Simulation summary

According to GGA-PBE, a (110)-oriented surface of ZrGeSi [No. 22] (4.4 Å thick film) (remark: doubtful: it includes the strain energy of another functional's geometry) has an E_surf of 1.4 J m⁻².
At the DFT-LDA level, iron at the aluminum position (Fe_Al) in In3AlP4 [No. 160] (1 out of 4) (remark: doubtful) shows a substitution energy of 2.7 eV.
At the GGA-PBE level, the (101) surface of KFe2As2 [I4/mmm] (7.1 Å film) shows a net spin moment of 0.6 μ_B/atom.
At the r2SCAN meta-GGA level, HfZrNbGeO8 [Pm] (remark: doubtful: it includes the strain energy of another functional's geometry) shows a ΔE_f of -2.9 eV/atom.
According to DFT-LDA, B2 MgAg [No. 221] has an electronic density of states near the Fermi level (within about 0.4 eV) of 0.281 states/eV per atom.
According to r2SCAN meta-GGA, Nb2Cr2CN [No. 99] has an electronic density of states near the Fermi level (within about 0.2 eV) of 0.405 states/eV per atom.
According to GGA-PBEsol, K3Na2Cl5 [No. 71] has a ΔE_f of -1.9 eV/atom.
At the PBE0@PBE level, the (100) surface of GaAlAs2 [C2] (20.3 Å film) shows an ionization potential of 5.9 eV.
At the GGA-PBE level, the (110) surface of RuFe2Ni [P4/mmm] (4.2 Å film) (remark: doubtful) shows a net spin moment of 1.9 μ_B/atom.
According to revPBE+D3(BJ), InAlO3 [R3c] has an effective mass of electrons of 0.31 m₀.
According to rSCAN, F substituting for O (next to 2 Al) in Pb2AlNbO6 [P4/mmm] (16.7% F) (remark: doubtful: the moment doesn't fit the electron count, so bands are partly filled on this k-mesh) has a M_tot per cell of 0.624 Bohr magnetons and a largest local spin magnetic moment μ_spin of 0.450 Bohr magnetons.
According to GGA-PBEsol, ZnTlGaO4 [No. 160] has a lowest zone-center optical phonon frequency (negative if imaginary) of 72.29 cm-1.